First-principles data

compound; space group; system; method; remark; result
GaAlAsSb; P3m1; (11-20) surface, 8.4 Å film; r2SCAN; -; "mean nearest-neighbor separation 2.480 Å; slab thickness between the outermost nuclei 7.114 Å; separation of the closest pair of atoms 2.405 Å"
Mg4AlNbO8; I-4; neutral H in an interstitial position (H_i), supercell size: 28 atoms, reference: pure elements; PBE; -; E_f 1.55 eV
MnFeNi2; Pmmm; -; MEAM (force field); without LO-TO splitting; maximum zone-center phonon frequency (no LO-TO splitting) 270 1/cm
Al6C3N2; R-3m; neutral C vacancy (4-fold site), 33-atom cell; PBE; doubtful; computed width of the largest electronic gap close to EF 0.965 eV
ZrSiC2; P63mc; Al atom occupying a Si lattice site (AlSi), 1/8 substitution; PBEsol; -; "unit-cell edge length a 3.306 Å; cell length c 11.20 Å; mean dopant-site bond length (CN = 4) 2.060 Å; relative change in mean atomic volume 0.899 %"
YLuAsBi; R3m; (11-20) surface plane, slab thickness = 8.4 Å; PBE; -; E_surf 1.02 J/m^2
InGaS2; P63mc; nanosheet, 3-layer; r2SCAN+D4; -; energy of cleavage 0.24 J/m^2
Ta2CAl; R-3m; -; PBE; doubtful: it includes the strain energy of another functional's geometry; ΔHf -0.44 eV atom⁻¹